HgGeSb2 (space group I-42d), B substituting for Ge, 25% B by PBEsol -> density of states within about 0.4 eV of the Fermi level 0.311 states/eV per atom
ScTi2Zn6 (space group P6/mmm, No. 191), (10-10) slab, 12.7-Å-thick slab by rev-vdW-DF2 -> work function 4.58 eV
Cs2IrOCl5 (space group Cmcm, No. 63), (001) slab, 4.3-Å-thick slab by HISS -> electron affinity 4.39 eV
ZrNi2Sn (space group Fm-3m), (110) surface, 6.6 Å film by PBEsol -> surface energy 1.70 J/m²
ZnHg2S3 (space group P1, No. 1) by rVV10 -> mean electron effective mass 0.43 electron masses
PtPdTe2Se2 (space group P21/c, No. 14), chlorine atom occupying a selenium lattice site (ClSe), sublattice concentration 1/8 by r2SCAN+rVV10 (remark: doubtful) -> substitution energy -0.44 eV
Pt5NiCu4 (space group P4/mmm, No. 123), (110) slab, 7.7-Å-thick slab by HSE12 -> calculated band gap 0.00 eV
moncheite (platinum ditelluride), tin atom occupying a tellurium lattice site (SnTe), dopant: Sn, 2.78% by r2SCAN -> density of states within about 0.4 eV of the Fermi level 0.338 states/eV per atom
CaAuAl (space group P31m), neutral Ca vacancy, 27-atom cell by r2SCAN -> density of states within about 0.4 eV of the Fermi level 0.478 states/eV per atom
ZrNbNiSi2 (space group C2/m, No. 12), (001) slab, 8.2-Å-thick slab by HSE06 -> work function 3.39 eV
SrCaAu2Zn2 (space group P-3m1), (11-20) surface, 4.5 Å film by HSE06 (remark: doubtful: it includes the strain energy of another functional's geometry) -> surface energy 0.75 J/m²
BaMnP2S8 (space group P-3, No. 147) by N12 -> calculated band gap 0.43 eV
Cd6SSe3Te2 (space group Pm, No. 6), antimony atom occupying a tellurium lattice site (SbTe) (site 1 of 2), sublattice concentration 1/8 by HSE06 -> substitution energy 1.88 eV
Si2GeSn (space group P-3m1), P substituting for Ge, 1 in 8 by PBEsol -> density of states within about 0.4 eV of the Fermi level 0.154 states/eV per atom
Nb3Rh (space group Fm-3m), (110) surface, 9.0 Å film by BEEF-vdW -> density of states within about 0.2 eV of the Fermi level 0.926 states/eV per atom
MgAg2TeSe4 (space group Imma, No. 74), (110) slab, 13.9-Å-thick slab by BLYP (remark: doubtful: it includes the strain energy of another functional's geometry) -> surface energy 0.05 J/m²
AlInSi2S6 (space group P312, No. 149) by PET-OMAD-S+D3(BJ) (machine-learned potential) -> volume 19.3 Å³ per atom
HfTiNi4 (space group F-43m, No. 216) by r2SCAN+SOC -> density of states within about 0.4 eV of the Fermi level 1.020 states/eV per atom
Ir4Rh (space group I4/m, No. 87) by PBEsol -> density of states within about 0.2 eV of the Fermi level 0.980 states/eV per atom
Cd5ZnS3Se3 (space group Cm, No. 8), neutral vacancy on the cadmium sublattice (VCd) (site 2 of 5), 24 atoms/cell by r2SCAN -> mean outward shift of the defect site's first shell of neighbours -0.155 Å, largest shift of a host atom 0.238 Å
Co8Cu (space group I4/mmm, No. 139), neutral copper antisite on the cobalt site (CuCo) (next to 10 Co and 2 Cu), 27 atoms/cell by r2SCAN -> mean outward shift of the defect site's first shell of neighbours 0.013 Å, largest shift of a host atom 0.054 Å
NiGeP3 (space group Cc, No. 9) by PET-OMat-S (machine-learned potential) -> lowest optical phonon at the zone centre (negative if imaginary) 98.22 cm⁻¹
YCuAs2 (space group I4/mmm) by r2SCAN -> density of states within about 0.2 eV of the Fermi level 0.186 states/eV per atom
Y5AgZn2 (space group Fmmm, No. 69), aluminum atom occupying a zinc lattice site (AlZn), sublattice concentration 1/8 by PBEsol -> density of states within about 0.4 eV of the Fermi level 1.141 states/eV per atom